First-principles data

cubic RhLiNa2H6 (Fm-3m) was studied in hybrid DFT (HSE06), where its calculated widest gap near the Fermi level equals 4.226 eV and its calculated gap between filled and empty levels equals 4.226 eV.
Within DFT (r2SCAN), the (100) surface of YCoGe2 (Cmcm) (4.1 Å film) is found to have a density of states within about 0.2 eV of the Fermi level of 0.657 states/eV per atom.